DFT-r2SCAN predicts that the scandium molybdenum boride ScMoB2 [No. 38] has an average Bader volume of Sc of 9.4 Å^3, an average Bader volume of Mo of 15.9 Å^3 and an average Bader volume of B of 10.2 Å^3.
DFT-r2SCAN predicts that Y2GeO4(CO3) [No. 2] has a single-crystal elastic constant C44 of 39.6 GPa, a single-crystal elastic constant C55 of 65.2 GPa, a single-crystal elastic constant C66 of 45.2 GPa, a single-crystal elastic constant C14 of -2.8 GPa, a single-crystal elastic constant C15 of 3.3 GPa and a single-crystal elastic constant C16 of -1.3 GPa.
DFT-r2SCAN predicts that the Sc-Ir-Al compound Sc4Ir3Al16 [No. 123] has a single-crystal elastic constant C11 of 186 GPa, a single-crystal elastic constant C12 of 96.6 GPa, a single-crystal elastic constant C13 of 54.5 GPa, a single-crystal elastic constant C33 of 211 GPa, a single-crystal elastic constant C44 of 54.1 GPa and a single-crystal elastic constant C66 of 97.9 GPa.
DFT-r2SCAN predicts that the barium palladium germanide BaPd2Ge2 [No. 63] has an ε1 at 633 nm of -4.2 and an imaginary permittivity ε″ at 633 nm of 15.
DFT-r2SCAN predicts that WAl [P4/nmm] has a CIELAB lightness L* of 71, a CIE 1976 a* coordinate of 1, a CIELAB yellow-blue coordinate b* of -6 and a C*ab of 6.
DFT-r2SCAN gives Sc6Fe2Ag [Immm] a 3d orbital population per Sc atom (occupied states) of 1.9, an occupied Sc 3d band center relative to the Fermi level of -1.28 eV, a 3d orbital population per Fe atom (occupied states) of 6.9, an occupied Fe 3d band center relative to the Fermi level of -2.28 eV, a 4d orbital population per Ag atom (occupied states) of 9.7 and an occupied Ag 4d band center relative to the Fermi level of -5.19 eV.
DFT-r2SCAN predicts that the Zr-Mn-Au compound ZrMnAu4 [No. 123] has a shear elastic modulus of 40.1 GPa, a Young modulus of 110 GPa, a Poisson's ratio of 0.37, a calculated density of 14.4 g/cm³, a bulk modulus of 142 GPa and a universal anisotropic index of 3.0.
r2SCAN shifted to the HSE06 gap gives the silver beryllium fluoride Ag2Be2F7 [No. 12] a n∞ of 2.64, an ion-clamped dielectric constant of 6.95, an optical anisotropy Δn in the long-wavelength limit of 2.366, a Δn(589 nm) of 1.282, a direct absorption edge (α = 1 μm⁻¹) of 0.74 eV and a calculated blueshift of the absorption onset from the bandgap of 0.01 eV.
DFT-r2SCAN predicts that the zirconium rhodium gallium germanide Zr3RhGa3Ge2 [No. 189] has a site-projected magnetic moment of Zr of 0.09 Bohr magnetons.
DFT-r2SCAN gives the Zr-Pd-Zn compound ZrPdZn2 [No. 63] an unscreened Drude plasma energy of 3.90 eV, an unscreened plasma energy (minimum over polarisation directions) of 3.71 eV, a lowest plasmon energy of 13.83 eV, a negative of the ratio of the real to the imaginary part of the permittivity at 633 nm of 0.05, a solar absorptance of an opaque sample of 39 % and a visible transmittance T_vis at a film thickness of 10 nm of 24 %.
r2SCAN+U gives the magnesium manganese tantalum oxide Mg2Mn2Ta2O9 [No. 165] a Ta–O nearest-neighbor distance of 1.90 Å, a Mg–O nearest-neighbor distance of 2.06 Å and a Mn–O nearest-neighbor distance of 2.13 Å.
r2SCAN+rVV10 predicts that Bi4Sb3Te [No. 6] has a 6s orbital population per Bi atom (occupied states) of 1.9, an occupied Bi 6s band center relative to the Fermi level of -11.28 eV, a 6p orbital population per Bi atom (occupied states) of 2.9, an occupied Bi 6p band center relative to the Fermi level of -3.46 eV, a 5s orbital population per Sb atom (occupied states) of 1.8 and an occupied Sb 5s band center relative to the Fermi level of -9.36 eV.
r2SCAN+rVV10 gives the Sr-Pd-Cu compound Sr8PdCu2 [No. 12] a single-crystal elastic constant C44 of 0.2 GPa, a single-crystal elastic constant C55 of 6.1 GPa, a single-crystal elastic constant C66 of 5.6 GPa, a single-crystal elastic constant C15 of -5.7 GPa, a single-crystal elastic constant C25 of 0.9 GPa and a single-crystal elastic constant C35 of 3.1 GPa.
DFT-r2SCAN predicts that the scandium gallium germanide Sc2GaGe [No. 38] has a 3d orbital population per Sc atom (occupied states) of 1.8, an occupied Sc 3d band center relative to the Fermi level of -1.59 eV, a 4s orbital population per Ga atom (occupied states) of 1.2, an occupied Ga 4s band center relative to the Fermi level of -6.49 eV, a 4p orbital population per Ga atom (occupied states) of 2.5 and an occupied Ga 4p band center relative to the Fermi level of -2.53 eV.
DFT-r2SCAN predicts that Ba4Bi3MnO12 [Im-3m] has a ΔEf of -2.08 eV per atom.
DFT-r2SCAN gives the lanthanum silver silicide LaAg6Si2 [No. 123] an ε″ (interband, 0.5 eV) of 80, an ε″ (interband, 0.75 eV) of 43, an ε″ (interband, 1 eV) of 26, an ε″ (interband, 1.25 eV) of 22, an ε″ (interband, 1.5 eV) of 18 and an ε″ (interband, 2 eV) of 14.